Simulation summary

Rb3TlPu2O9 (P-3m1) was studied in r2SCAN shifted to the HSE06 gap, where its calculated absorption onset relative to the band gap equals 0.06 eV, its photon energy at which the direct absorption coefficient reaches 10 μm⁻¹ equals 2.10 eV, its linear absorption coefficient (direct transitions, 589 nm) equals 12 per μm and its theoretical maximum power conversion efficiency of a 0.5 μm thick solar cell from direct absorption equals 24.6 %.
Ru₂B₃ (P6₃/mmc) was studied in r2SCAN, where its K_0 equals 317 GPa.